Simulation summary

crystal & symmetry & system & method & result \\
\hline
VFeSb & P63/mmc & neutral Sb vacancy, 36-atom cell & GGA-PBEsol & density of states within about 0.4 eV of the Fermi level 1.199 states/eV per atom; spin polarisation near the Fermi level -6.10 %; net spin moment of the cell 4.516 μB; largest spin moment on one atom 2.031 μB \\
Mg14GaSn & Amm2 & neutral gallium antisite on the magnesium site (site 2 of 7), simulation box of 32 atoms & r²SCAN & density of states within about 0.4 eV of the Fermi level 0.369 states/eV per atom \\